Simulation summary

Within r2SCAN, the point defect Bi_P (site 3 of 5) in ordered NbAs₀.₁₂₅P₀.₈₇₅ (Amm2) (1 in 14) is found to have an average DOS within approximately ±0.4 eV of the Fermi level of 0.269 states/eV per atom.